Computed values

S vacancy near the interface of amorphous SiO2 on one-layer MoS2, z = 1.5 Å into the ML MoS2 from interface 2, site with 3 Mo nearest neighbours; HSE06+D3(BJ) (remark: one site in one model; a nearby site is lower; the defect moves or rebonds away from this site; not converged with the cell's size; a broken-symmetry spin state; this method missed its lab check); vertical level above valence band of monolayer MoS2 (charge 0 to -1) 1.75 eV; ionic relaxation energy in charge state -1 after a vertical transition from charge state 0 0.46 eV; vertical level above valence band of monolayer MoS2 (charge -1 to 0) 1.17 eV; ionic relaxation energy in charge state 0 after a vertical transition from charge state -1 0.13 eV; 1D configuration coordinate offset ΔQ, charge states 0/-1 17.7 amu^½ Å
S vacancy near the interface of amorphous Al2O3 on one-layer MoS2, z = 1.5 Å into the ML MoS2 from interface 2, site with 3 Mo nearest neighbours; HSE06+D3(BJ) (remark: one site in one model; a nearby site is lower; a lower state of another sort isn't counted; a broken-symmetry spin state; this method missed its lab check; includes rebonding); vertical level above valence band of monolayer MoS2 (charge 0 to -1) 1.66 eV; ionic relaxation energy in charge state -1 after a vertical transition from charge state 0 0.22 eV; vertical level above valence band of monolayer MoS2 (charge -1 to 0) 1.26 eV; ionic relaxation energy in charge state 0 after a vertical transition from charge state -1 0.18 eV; 1D configuration coordinate offset ΔQ, charge states 0/-1 6.4 amu^½ Å
S vacancy near the interface of amorphous HfO2 on one-layer MoS2, z = 1.5 Å into the ML MoS2 from interface 2, site with 3 Mo nearest neighbours; HSE06+D3(BJ) (remark: one site in one model; this method missed its lab check); vertical level above valence band of monolayer MoS2 (charge +1 to 0) 0.40 eV; ionic relaxation energy in charge state 0 after a vertical transition from charge state +1 0.21 eV; 1D configuration coordinate offset ΔQ, charge states +1/0 3.8 amu^½ Å